| Compound | Space group | Case | Functional | Lowest optical phonon at the zone centre (negative if imaginary) [cm⁻¹] |
|---|---|---|---|---|
| YTiO | P4/nmm, #129 | - | DFT-PBEsol | 126.6 |
| L11 CuNi | - | - | CHGNet 0.3.0 (machine-learned potential) | 104.7 |
| MgZn$_3$S$_2$Se$_2$ | R-3m, #166 | - | DFT-PBEsol | -34.36 |
| L10 TaIr | - | ε_[100] = +1%, uniaxial | DFT-r2SCAN | 122.3 |